DFT results

Ir2MnTe6 (C2/m, no. 12) by r2SCAN → unit-cell parameter a 20.12 angstrom, unit-cell edge length b 4.028 angstrom, c lattice constant 5.595 angstrom, D_calc 8.823 g/cm³, ⟨dNN⟩ 2.658 angstrom, interaxial angle β in the conventional cell 90.40 degrees
Sn5SiGe4 (Cm, no. 8) by HSEsol → average DOS within approximately ±0.4 eV of the Fermi level 0.046 states/eV per atom
ZrNb3Ti2Ge4 (Amm2, no. 38) by TPSS (remark: doubtful: it includes the strain energy of another functional's geometry) → ΔH_mix relative to Zr2TiGe2 (P4/mbm) and Nb2TiGe2 (P4/mbm) -2.467 meV per atom
LaPtSb (P63mc), neutral La vacancy, 24-atom cell, from the pure elements by LDA (remark: doubtful: it includes the strain energy of another functional's geometry) → defect formation energy 4.67 eV
Zr4C2SbS (P-6m2), (11-20) surface, 5.1 Å film by r2SCAN → WF 3.61 eV
Cu2InGaSe4 (I-42m, no. 121), Zn replacing Ga (Zn_Ga), 1 in every 4 substituted by r2SCAN → energy of substitution 0.11 eV
Y2Pt4InAl, slab model of the (10-10) surface, ca. 8 Å thick, outermost platinum exchanged for cobalt by HISS → average DOS within approximately ±0.2 eV of the Fermi level 0.421 states/eV per atom, spin polarization around the Fermi energy -0.25 %, largest atomic spin magnetic moment 1.906 Bohr magnetons
BaSrSi (Pnma, no. 62) by PET-OMat-S+D3(BJ) (machine-learned potential) → lowest zone-center optical phonon frequency (negative if imaginary) 51.93 cm⁻¹
Tl2MnSnTe4 (I-42m, no. 121), neutral Sn vacancy (V_Sn), supercell size: 32 atoms by N12 (remark: not the ground state) → calculated gap between the highest occupied and lowest unoccupied levels 0.000 eV
CaPtPdGa2 (I-4m2, no. 119), neutral Pd vacancy (V_Pd), supercell size: 25 atoms by SCAN → average DOS within approximately ±0.4 eV of the Fermi level 0.419 states/eV per atom
Ti5Cu (Cmmm, no. 65), Ni replacing Cu (Ni_Cu), 1 in every 6 substituted by r2SCAN+rVV10 → energy of substitution -0.30 eV
KAuI4 (P21/c, no. 14) by r2SCAN → formation energy per atom -0.80 eV/atom
TaMoSSe3 (P3m1, no. 156), Sb replacing S (Sb_S) (next to 3 Mo), 1 in every 6 substituted by r2SCAN (remark: doubtful: it includes the strain energy of another functional's geometry) → energy of substitution 2.19 eV
BaCaAl4Se4Te4 (C222) by r2SCAN → conduction-band effective mass 0.45 m0
SrAu2Sn2 (P21/m), (010) surface, 9.2 Å film by HSEsol (remark: doubtful: it includes the strain energy of another functional's geometry) → surface energy per unit area 0.77 J m-2
hcp Ag (P63/mmc), Cu substituting for Ag, 1 in 36 by HSE06 → average DOS within approximately ±0.4 eV of the Fermi level 0.239 states/eV per atom
TiVGe (I4/mmm, no. 139), neutral Ti antisite on the Ge site (Ti_Ge), supercell size: 30 atoms by HSE06 → average DOS within approximately ±0.4 eV of the Fermi level 0.463 states/eV per atom
orthorhombic CsPbCl3 (Pnma, no. 62) by r2SCAN → direction-averaged hole mass mh (harmonic mean) 1.822 m0
SrIr4Ga2Ge4, slab model of the (001) surface, roughly 9 angstroms thick, using the ordered phase's crystallographic axes by optB88-vdW → average DOS within approximately ±0.2 eV of the Fermi level 0.423 states/eV per atom
Ti2NbMo3 (Amm2, no. 38), (010) facet, d_slab = 4.4 Å by HSE06 (remark: doubtful) → WF 4.36 eV
Hf4MoPd (P4/mmm), Ta substituting for Hf (next to 9 Hf, 1 Mo and 4 Pd), 1 in 16 by OFR2 (remark: doubtful: it includes the strain energy of another functional's geometry) → energy of substitution 0.47 eV
Sc3AlN2 (P63/mmc, no. 194), O replacing N (O_N), 1 in every 16 substituted by r2SCAN → energy of substitution -2.38 eV
SrCa2Te3 (Immm) by r2SCAN+D3(BJ) → formation energy per atom -1.98 eV/atom
A15 V3Pd (Pm-3n, no. 223) by r2SCAN → formation energy per atom -0.14 eV/atom